DFT results

Q: What does v2-sregTM give for Ga2Zn2Pt2Mg [No. 166]?
A: The average DOS within approximately ±0.4 eV of the Fermi level is 0.266 states/eV per atom.